r²SCAN+rVV10 predicts that Be_Ga substitutional defect at the 180° DW on (10-10) in wz-GaN (IDB* zigzag wall, q = -1, 99 Å² of wall per defect) has a shortest bond length of Be at its most favourable position at the domain wall of 1.80 Å, a Be Bader charge at the energetically favoured wall site of 1.73 e, a shortest bond length of Be in the energetically favored domain of 1.82 Å and a net atomic charge of Be from Bader analysis, preferred domain of 1.73 e.